Computed values

near-interfacial O_i defect in an a-HfO2/a-SiO2 stack, 1.3 Å into amorphous HfO2 from interface 1, bonded to 3 Hf at charge +1 and to 1 Hf + 1 Si at charge -2; HISS (remark: one site in one model; a metastable level in HSE06; includes a wider rearrangement of the stack; the defect moves or rebonds away from this site; not converged with the cell's size; its depth differs with its charge; the same calculation in HSE06 missed its lab check); (0/-1) charge transition level above the VBM of amorphous HfO2 2.71 eV
an O vacancy near the interface of amorphous HfO2 on amorphous Al2O3, 0.1 Å into the amorphous Al2O3 from interface 1; r²SCAN (remark: one site in one model; a metastable level in HSE06; a nearby site is lower; a lower state of another sort isn't counted; the same calculation in HSE06 missed its lab check); (+1/0) charge transition level above the VBM of amorphous HfO2 3.17 eV